monoclinic HfO<sub>2</sub>, V<sub>O</sub>–Nb<sub>Hf</sub>, charge -2, spin 1/2, on the O site with 4 Hf at a mean 2.20 Å, about C1 symmetry, nucleus: Hf with 7 O at 2.04 to 2.28 Å, 3.45 Å from the atom with the most spin | r²SCAN on HSE06 geometries (remark: hardly checked against measurements for such a metal; the isotropic part lacks core polarization) | ¹⁷⁷Hf isotropic hyperfine parameter a<sub>iso</sub> 15.7 MHz | dipolar ¹⁷⁷Hf hyperfine coupling constant T (A∥ = a<sub>iso</sub> + 2T) 0.40 MHz
HfZrO<sub>4</sub> (space group #7), O<sub>i</sub>–Si<sub>Hf</sub>, polar orthorhombic phase, Hf and Zr in alternate (001) planes, charge +1, spin 1/2, about C1 symmetry, nucleus: Hf with 7 O at 2.02 to 2.28 Å, 3.1 Å from the atom with the most spin | HSE06 (remark: this charge is never the stable one; the isotropic part lacks core polarization) | ¹⁷⁷Hf isotropic hyperfine parameter a<sub>iso</sub> 13.3 MHz | dipolar ¹⁷⁷Hf hyperfine coupling constant T (A∥ = a<sub>iso</sub> + 2T) 4.53 MHz